Calculated properties

Formula	Case	Theory	Remark	Result
an O vacancy near the interface of amorphous SiO2 on β-Ga2O3(-201)	3.0 Å into the β-Ga2O3 from interface 2, at a site bonded to 4 Ga	TASK	one site in one model; includes a wider rearrangement of the stack; not converged with the cell's size; the same calculation in HSE06 missed its lab check	(+2/0) trap energy level above the β-Ga2O3 valence band (E_T − E_V) 3.11 eV
O vacancy with 2 N in place of 2 O beside it near the interface of amorphous Al2O3 on β-Ga2O3(-201)	distance from interface 1 into the amorphous Al2O3: 1.1 Å	HISS	one site in one model; one charge is only metastable; the defect moves or rebonds away from this site; includes a wider rearrangement of the stack; the same calculation in HSE06 missed its lab check	(0/-1) trap energy level above the β-Ga2O3 valence band (E_T − E_V) 6.81 eV